Hf2ZrS2Se2Te2 in C2/m was studied in rVV10, where its density of states within about 0.4 eV of the Fermi level equals 0.207 states/eV per atom, its shear modulus (Hill average) equals 19.68 GPa, its Young's modulus (Hill average) equals 48.54 GPa, its highest zone-centre vibration of the computed cell equals 302.8 cm⁻¹, its energy of mixing from Hf3S2Se2Te2 and Zr3S2Se2Te2 in the C2/m structure equals -6.809 meV/atom and its Poisson's ratio (Hill average) equals 0.233.

ZrPt2S2Se4 in C2/m was studied in BEEF-vdW, where its hole mass (harmonic mean over directions) equals 0.533 m_e.